## Cs₃Mg₃CH₃Br₈ (Ama2)
r2SCAN+rVV10 results
energy of formation: -1.5 eV/atom

## Ac₅Sb₄F₃ (P1̄)
r²SCAN results
energy of formation: -2.5 eV/atom

## NaLi₂Sb (Fm3̄m)
HSE06 results
net moment: 0.0 μB/atom

## Mg₃₀HgZnSe₃₁ (Pm)
HSE06 results
computed band gap with spin-orbit coupling: 2.31 eV